DFT results

With r2SCAN+rVV10, we obtain for RhTl₄SbCl₁₂ (P4/mmm, #123) a Tl 6s orbital occupancy per atom of 2.0, a mean energy of the filled thallium 6s states measured from the valence band edge of -3.55 eV, a Tl 6p orbital occupancy per atom of 0.7, a Rh 4d orbital occupancy per atom of 7.6, a mean energy of the filled rhodium 4d states measured from the valence band edge of -2.05 eV and a Sb 5s orbital occupancy per atom of 0.9.